According to r2SCAN, the Te_C defect in 3C-silicon carbide (charge +2) has a Te–Si interatomic distance (4 closest Si neighbours) of 2.34 angstrom and a harmonic tellurium–silicon stretch constant for the 4 closest silicon atoms of 14.7 eV/Å².